[HSE] Pt2BrCl3 in Cmc21: calculated band gap = 2.48 eV
[r²SCAN] Mn5RhIr4Pd in P4/mmm: calculated band gap = 0.00 eV
[GGA-PBEsol] SrGeO2 in P21/m: calculated band gap = 0.96 eV
[HSE] Ba3Bi2O8 in R-3m: calculated band gap = 2.93 eV